Computed values

A freestanding 1.21 nm thick membrane with (110) surface orientation, made of AlNi (Pm-3m, No. 221) (6 atomic layers, with 8.6 F atoms/nm² adsorbed in an ordered layer on the top face) was studied in r2SCAN (remark: this method missed its lab check on elements' work functions), where its work function Φ averaged over both faces equals 5.00 eV.
the gas-phase dissociation PdCp(OH) → PdCp + OH was studied in PBE0-D3(BJ)//ωB97X-D3(BJ) (remark: not checked against measurements; a ground state's spin is unsure; a structure keeps a stray imaginary mode), where its bond dissociation energy at 0 K equals 2.70 eV.
The reaction [C2H6N]* + HfCp2Me2 → Me* + [C2H6N]Hf(C5H5)2Me (HfCp2Me2 = bis(cyclopentadienyl)dimethylhafnium) at a full inhibitor layer of bis(dimethylamino)dimethylsilane (bound by SiMe2(NMe2)2 → SiC4H12N* + C2H6N*; 1.3 per nm²) on clean W(110) (1.48 nm² cell, gas at 10 Pa) was studied in transition-state theory on optB88-vdW//r²SCAN+rVV10 (remark: not checked against measurements; with estimated vibrations), where its log10 of the net rate per site in s⁻¹ at 150 °C, ignoring competing reactions equals -17.7, its log10 of the net rate per site in s⁻¹ at 250 °C, ignoring competing reactions equals -15.1 and its log10 of the net rate per site in s⁻¹ at 350 °C, ignoring competing reactions equals -13.3.
P substitution for Al at the (112)[1-10] symmetric tilt GB in CuAl<sub>2</sub> (θ phase) (one solute atom per 0.83 nm²) was studied in PBEsol (remark: not checked against measurements), where its E<sub>seg</sub> at the most stable segregation site, relative to a substitutional site in bulk CuAl<sub>2</sub> (negative if bound) equals -0.28 eV.